Computed values

Within PBE+D3(BJ), SbSBr (space group Pnma) is found to have a directionally averaged hole effective mass (harmonic mean) of 0.685 mₑ.
Within GFN1-xTB (tight binding), TiSi$_6$C$_7$ (space group R3m) (-0.75% equibiaxial strain in (0001)) is found to have a directionally averaged hole effective mass (harmonic mean) of 1.394 mₑ.
Cd$_4$SiS$_6$ (space group Cc) ([010]–[100] shear strain: +5.4%) was studied in PBE, where its directionally averaged hole effective mass (harmonic mean) equals 0.823 mₑ.
Within PBEsol, Cs$_3$ScCl$_6$ (space group Fm-3m) (constrained to the Rb$_3$ScCl$_6$ lattice) (remark: doubtful) is found to have a directionally averaged hole effective mass (harmonic mean) of 3.187 mₑ.
Within PBEsol, ordered Mg$_{0.2}$Zn$_{0.8}$S$_{0.8}$Se$_{0.2}$ (space group R3m) (-0.75% equibiaxial strain in (10-10)) is found to have a directionally averaged hole effective mass (harmonic mean) of 0.400 mₑ, a strain energy per atom of 1.004 meV atom⁻¹ and an average in-plane normal stress (+ tensile, − compressive) of -0.926 GPa.
Within r2SCAN, HfPtSi (space group F-43m) is found to have a directionally averaged hole effective mass (harmonic mean) of 0.403 mₑ, a G$_{VRH}$ of 72.46 GPa, a Hill Young's modulus E$_H$ of 190.7 GPa, an elastic stiffness c11 of 244.6 GPa and an elastic stiffness c12 of 136.3 GPa.
Within PBE+D3(BJ), SbSI (space group Pnma) (+1% equibiaxial strain in (001)) (remark: doubtful) is found to have a directionally averaged hole effective mass (harmonic mean) of 0.482 mₑ.
Within r2SCAN, RbBiO2 (space group R-3m) is found to have a directionally averaged hole effective mass (harmonic mean) of 1.840 mₑ.
ordered Hg$_{0.5}$Zn$_{0.5}$S (space group P3m1) (-1% equibiaxial strain in (11-20)) was studied in PBE, where its directionally averaged hole effective mass (harmonic mean) equals 0.217 mₑ.
Within PBE, monoclinic HfO$_2$ is found to have a directionally averaged hole effective mass (harmonic mean) of 2.442 mₑ.
otavite (CdCO$_3$) (space group R-3c) was studied in MS2, where its directionally averaged hole effective mass (harmonic mean) equals 1.636 mₑ.
Within PBEsol, Na$_2$SiO$_3$ (space group Cmc2$_1$) (remark: doubtful) is found to have a directionally averaged hole effective mass (harmonic mean) of 3.190 mₑ.